BiB2O4F in P32, self-trapped electron by DFT-r2SCAN -> trapping energy 1.07 eV, energy level below the conduction band minimum 2.43 eV, structural distortion energy ΔE_dist 1.36 eV, activation energy for hopping 0.27 eV
PbB₄O₇ in Pmn2₁, Si_B defect, 4b site (0.12, 0.67, 0.49), under growth conditions most favorable to the defect by r2SCAN with HSE06 band edges (remark: further charges may be stable) -> formation energy for E_F in the middle of the band gap 1.00 eV
orthorhombic KCdF3 in Pnma, (010) surface, ending in F over Cd, from the bulk band edges by DFT-HSE06 -> ionization energy 7.83 eV
InGaZnO₄ in P2/m, v_Ga-Mg_Zn pair, alloy in an ordered configuration by DFT-HSE06 (remark: the host may rearrange around Mg_Zn–v_Ga(0)) -> metastable charge-state transition level (0/−) referenced to the VBM 1.88 eV, metastable charge-state transition level (0/−) under the CBM 1.11 eV
marcasite-type RuSb₂ in Pnnm, Ge_Sb defect, at the defect's most favorable μ limit by r2SCAN with HSE06 band edges (remark: further charges may be stable) -> formation energy for E_F in the middle of the band gap 0.75 eV
half-Heusler ScNiBi in F4̄3m, (111) face, Sc-terminated, with Ni beneath, from the bulk band edges by DFT-r2SCAN -> electron affinity 3.05 eV
TiRh₄Zn₂Al in P4/mmm, (001) face, ZnAl-terminated, with 2 Rh beneath and, on the other side, terminated by 2 Rh, with TiZn beneath by DFT-r2SCAN -> surface energy γ̄ (mean of top and bottom surfaces) 2.45 J/m^2, mean tensile surface stress averaged over in-plane directions 0.9 N/m
KCuZrSe₃ in Cmcm, (010) face, terminated by a half layer of K, with 2 Se beneath, from the bulk band edges by DFT-r2SCAN -> electron affinity 1.54 eV
CaSiN₂ in Pbca, P_Si defect, Wyckoff position 8c at (0.23, 0.52, 0.81), growth conditions giving the defect its lowest formation energy by r2SCAN with HSE06 band edges (remark: further charges may be stable) -> formation energy for E_F in the middle of the band gap 0.37 eV
V₂WO₈ in Cm, Mo_V defect, site at 0.38 0 0.21, multiplicity 2, Wyckoff letter a by DFT-HSE06 (remark: further charges may be stable) -> charge-state transition level (+/0) referenced to the VBM 2.40 eV, charge-state transition level (+/0) under the CBM 0.26 eV
GeAs4Se7 in P-3m1, (10-12) surface, ending in Se over AsSe, from the bulk band edges by r2SCAN+rVV10 -> electron affinity 4.50 eV
TiₓMn₁₋ₓB₂ (x = 0.75) in P6/mmm, configurationally random alloy by DFT-r2SCAN -> mean nearest-neighbour Ti–B distance 2.37 angstrom, mean nearest-neighbour Mn–B distance 2.36 angstrom